| Crystal | System | Functional | Remark | Result |
|---|---|---|---|---|
| oxygen ingress at the (10-10) face of ruthenium | initial state: most stable surface site, final state: most stable subsurface site down to 2.15 Å, moving atom: the most weakly adsorbed of 7 O per cell (10.1 nm⁻²), others remain adsorbed | BEEF-vdW + harmonic transition-state theory on rescaled rev-vdW-DF2 geometries and vibrations | not checked against measurements; a lower route may have been missed; the saddle leads to a state with another adatom moved | decimal logarithm of the rate constant k in reciprocal seconds at 200 °C -15.5; decimal logarithm of the rate constant k in reciprocal seconds at 300 °C -10.5; decimal logarithm of the rate constant k in reciprocal seconds at 400 °C -7.1 |
| diffusion of N toward the bulk at the stepped Ir(211) surface | initial state: most stable surface site, final state: most stable subsurface site down to 2.15 Å, moving atom: the most weakly adsorbed of 7 N per cell (9.6 nm⁻²), others remain adsorbed | BEEF-vdW + harmonic transition-state theory on rescaled rev-vdW-DF2 geometries and vibrations | not checked against measurements; metastable, as a structure with two adatoms bonded lies lower | decimal logarithm of the rate constant k in reciprocal seconds at 200 °C -3.2; decimal logarithm of the rate constant k in reciprocal seconds at 300 °C -0.3; decimal logarithm of the rate constant k in reciprocal seconds at 400 °C 1.6 |
| F migration toward the surface in the Si/Ti-terminated C54-TiSi2(131) slab | axes a < b < c, the most weakly bound atom of an adsorbed layer of 9.5 F atoms/nm² (7 per cell), with the others left on the surface, from its most stable site up to 2.15 Å deep to that on the surface | RPBE + harmonic transition-state theory on rescaled rev-vdW-DF2 geometries and vibrations | not checked against measurements; metastable, as a structure with a displaced host atom lies over 1 eV lower; rough, as the saddle is mainly a motion of other atoms; the saddle leads to a state with another adatom moved | decimal logarithm of the rate constant k in reciprocal seconds at 200 °C 12.9; decimal logarithm of the rate constant k in reciprocal seconds at 300 °C 12.9; decimal logarithm of the rate constant k in reciprocal seconds at 400 °C 12.9 |
| O in-diffusion at Si-terminated IrSi(011) | axes b < a < c, the most weakly bound atom of an adsorbed layer of 5.1 O atoms/nm² (4 per cell), with the others left on the surface, from its most stable site on the surface to that up to 2.15 Å deep | r2SCAN+rVV10 + harmonic transition-state theory on rescaled rev-vdW-DF2 geometries and vibrations | not checked against measurements; the layer reconstructs the surface, and other reconstructions may be lower; metastable, as a structure with a displaced host atom lies lower; a whole plane shifted sideways, so it may depend on the slab's size; rough, as the saddle is mainly a motion of other atoms; the saddle leads to a state with another adatom moved | decimal logarithm of the rate constant k in reciprocal seconds at 200 °C -1.5; decimal logarithm of the rate constant k in reciprocal seconds at 300 °C 1.0; decimal logarithm of the rate constant k in reciprocal seconds at 400 °C 2.8 |
| nitrogen in-diffusion at the Mo/Si-terminated tetragonal MoSi2(110) surface | initial state: most stable surface site, final state: most stable subsurface site down to 2.15 Å, moving atom: the most weakly adsorbed of 5 N per cell (9.3 nm⁻²), others remain adsorbed | BEEF-vdW + harmonic transition-state theory on rescaled rev-vdW-DF2 geometries and vibrations | not checked against measurements; the layer reconstructs the surface, and other reconstructions may be lower; metastable, as a structure with another adatom moved lies lower; a whole plane shifted sideways, so it may depend on the slab's size | decimal logarithm of the rate constant k in reciprocal seconds at 200 °C 1.2; decimal logarithm of the rate constant k in reciprocal seconds at 300 °C 3.2; decimal logarithm of the rate constant k in reciprocal seconds at 400 °C 4.7 |
| a-GeSe2 | reaction Se-Se + H2 → Se-H + H-Se of one molecule with one Se-Se bond, at one 2.41 Å bond picked for a low transition state, with the attacked Se bonded to 1 Ge and 1 Se, and the leaving Se to 1 Se and 1 Ge at an angle of 96° to the bond | transition-state theory on r2SCAN+rVV10 | not checked against measurements; a learned potential made the glass; may be several orders of magnitude too high; no tunnelling or back reaction | log10(k/s⁻¹) at 25 °C, with the molecule already next to the bond -9.1; lg r at 25 °C (reaction frequency r per bond in s⁻¹, gas uptake equilibrated at 1 bar) -16.6 |